First-principles data

According to rVV10, SeP2O6F2 (P-3) has a K0 of 29 GPa.

According to PET-OMAD-S (machine-learned potential), Rh₂Ge (P6̄2m) has a K0 of 219 GPa.

At the r2SCAN level, PtV₅ (Cmmm) shows a K0 of 219 GPa.

According to PET-MAD-S 1.6 (machine-learned potential), BaPdTe (P-6m2) has a K0 of 58 GPa.

According to PBEsol, La2Zn3NiAl2 (P3m1) has a K0 of 74 GPa.

At the PET-OMAD-S (machine-learned potential) level, Al₅As₂Sb₃ (Imm2) shows a K0 of 57 GPa.

At the HSE06 level, Ir₂TiHf (Imma) shows a K0 of 226 GPa.

At the PET-OMAD-S (machine-learned potential) level, Zr2SiN (R-3m) shows a K0 of 160 GPa.

At the PET-OMat-S (machine-learned potential) level, Sn₈Ni₂AuPd (I4/mmm) shows a K0 of 70 GPa.

At the PBEsol level, Sc2AgGa3 (P3m1) shows a K0 of 91 GPa.

According to PBEsol, Sn₃IrCa (I4mm) has a K0 of 78 GPa.

At the PET-OMat-S (machine-learned potential) level, Cd₃BeSTe₃ (R3m) shows a K0 of 42 GPa.

At the HSE06 level, Ga₂Rh₂Ge (P3̄m1) shows a K0 of 166 GPa.

According to PBEsol, FeNbV₂ (Fm3̄m) has a K0 of 218 GPa.

According to PET-OMAD-S (machine-learned potential), Al₃GaAs₂Sb₂ (Cm) has a K0 of 56 GPa.

According to r2SCAN, magnesium metasilicate (MgSiO₃) (R32) has a K0 of 229 GPa. Experimentally, MgSiO3 (Ca-poor pyroxene) has a bulk modulus of 108 GPa (adiabatic).

According to PBEsol, LiNaLa₂Sr₂S₂Se₄ (Amm2) has a K0 of 44 GPa.

According to MACE-MPA-0 (machine-learned potential), Ga₃AuMg₃Ge₂ (P6̄2m) has a K0 of 58 GPa.

According to PET-OMAD-S (machine-learned potential), K2CdSiSe4 (I-42m) has a K0 of 24 GPa.

According to PBEsol, IrLaMgGe₂ (I4̄m2) has a K0 of 110 GPa.

According to HSE06, SrPb2Te3 (P-3m1) has a K0 of 39 GPa.

According to rigid-ion Morse (force field), SnSr₆O₈ (Fm3̄m) has a K0 of 72 GPa.

At the PBEsol level, HgAg₂GeS₂Se₂ (Fmm2) shows a K0 of 60 GPa.

According to PBEsol, Al₂BeSiP₄ (I4̄2m) has a K0 of 91 GPa.